First-principles data

r2SCAN molecular dynamics predicts that the recoil ejection of AlF from the surface of bare α-Al2O3(0001) treated so that O is replaced by 2 F (10.2 per nm²) (kick along the outward normal to the group AlF as a whole with ligands that it shared with its neighbours, which has 1 Al-O, 3 Al-F and 1 F-Al bonds to the surface and whose Al lies 2.74 Å below the highest atom, 1.37 nm² cell at 0 K, one trajectory after a recoil of 19.17 eV, the departing fragment being the kicked atoms with any ligands that hung on them, less any that have broken away) has a height gained by the departing fragment at t = 72.32 fs of 3.51 Å, a height gained by the departing fragment at t = 113.93 fs of 4.04 Å, a height gained by the departing fragment at t = 163.69 fs of 4.52 Å, a height gained by the departing fragment at t = 218.76 fs of 5.01 Å and a height gained by the departing fragment at t = 293.63 fs of 5.50 Å.
r2SCAN molecular dynamics gives the recoil ejection of Cl from the surface of aminated monoclinic HfO2(001), with 3.8 bridging NH2 and 3.8 bridging OH per nm², then modified (added HCl: 5.7 per nm²) (kick along the outward normal to the Cl atom, which has no covalent bonds to the surface and lies 0.08 Å below the highest atom, 1.06 nm² cell at 0 K, one trajectory after a recoil of 1.248 eV, the departing fragment being the kicked atoms with any ligands that hung on them, less any that have broken away) (remark: may be off, as the trajectory didn't conserve energy well) a height gained by the departing fragment at t = 221.8 fs of 3.51 Å.